{"compound": "Zr2TiMoSe8", "space_group": "C2/m, no. 12", "system": "atomically thin sheet, 2-layer stack", "method": "r²SCAN+rVV10", "cleavage energy Ecl [J/m²]": 0.39}